Al at the Σ5 (310)[001] symmetric tilt grain boundary in bcc W, substituting for W 1.2 Å from the boundary plane, one solute atom per 0.79 nm² | r²SCAN (remark: this method missed its lab check) | segregation energy from substitutional solution in bulk tungsten (negative when the solute is bound) -0.42 eV